Task: estimate the r²SCAN result for monoclinic AlAg2Cu5 (C2/m) (cell parameters taken from AlNi2Cu5).
Answer: density of states within about 0.2 eV of the Fermi level 0.269 states/eV per atom